Calculated properties

1. Zn2Ru4HfGe (space group P4/mmm, No. 123): AM05 near-Fermi-level density of states (DOS, window half-width ≈ 0.2 eV) 0.959 states/eV per atom
2. AlGa2CdLa (space group I-4m2, No. 119): DFT (r2SCAN) near-Fermi-level density of states (DOS, window half-width ≈ 0.2 eV) 0.392 states/eV per atom, intraband plasma frequency ωp (isotropic average) 3.528 eV, basal-plane Drude plasma energy ħω_p 3.430 eV, Drude ħω_p (c-axis component) 3.716 eV, directionally averaged resistivity–mean free path product 22.16 10⁻¹⁶ Ω m², ρλ perpendicular to the c-axis 23.94 10⁻¹⁶ Ω m²